a-GaZnO (Ga:Zn = 1:2), O atom (bonded to 1 Ga and 3 Zn; 3.54 Å from the defect) at interstitial H (charge -1; as a hydroxyl; nearest metals Zn at 2.3 Å, Zn at 2.4 Å, Zn at 2.6 Å, Zn at 2.7 Å and Ga at 3.0 Å) | r2SCAN (remark: not checked against measurements; a learned potential made the glass; metals trap two of the electrons, and in HSE06 such forms are almost never as stable as charge +1; includes a lasting rearrangement of the glass; without the cell's charged background, about 0.2 eV higher per unit of positive charge; with the core hole its sign may differ) | initial-state oxygen 1s core-electron binding energy minus its mean value in the film without defects: 0.41 eV | initial-state ΔBE(O 1s) vs. the same atom without the defect: 0.13 eV
amorphous 1:1:2 indium-gallium-zinc oxide, O atom (bonded to 3 In and 1 Ga; 3.69 Å from the defect) at interstitial H (charge -1; as H on metal; nearest metals Ga at 1.7 Å, Zn at 2.2 Å, In at 2.2 Å, Zn at 2.8 Å and In at 3.1 Å) | r2SCAN (remark: not checked against measurements; a learned potential made the glass; usually not the lowest form at this charge; without the cell's charged background, about 0.2 eV higher per unit of positive charge; with the core hole its sign may differ) | initial-state oxygen 1s core-electron binding energy minus its mean value in the film without defects: 0.18 eV | initial-state ΔBE(O 1s) vs. the same atom without the defect: -0.01 eV
amorphous In-Ga-Zn oxide (In:Ga:Zn = 4:1:1), O atom (bonded to 3 In and 1 Zn; 2.71 Å from the defect) at an O vacancy (charge 0; the missing O was bonded to 3 In and 2 Zn; nearest metals In at 1.5 Å, In at 2.3 Å, In at 2.4 Å, Zn at 2.4 Å and Zn at 2.5 Å) | r2SCAN (remark: not checked against measurements; a learned potential made the glass; with the core hole its sign may differ) | initial-state oxygen 1s core-electron binding energy minus its mean value in the film without defects: 0.06 eV | initial-state ΔBE(O 1s) vs. the same atom without the defect: 0.27 eV
amorphous 2:3:1 indium-gallium-zinc oxide, O atom (bonded to 1 In and 2 Ga; 3.41 Å from the defect) at an O vacancy (charge 0; the missing O was bonded to 1 In, 2 Ga and 1 Zn; nearest metals In at 1.6 Å, Ga at 1.7 Å, Ga at 2.3 Å, Zn at 2.8 Å and Ga at 3.4 Å) | r2SCAN (remark: not checked against measurements; a learned potential made the glass; with the core hole its sign may differ) | initial-state oxygen 1s core-electron binding energy minus its mean value in the film without defects: -0.17 eV | initial-state ΔBE(O 1s) vs. the same atom without the defect: -0.10 eV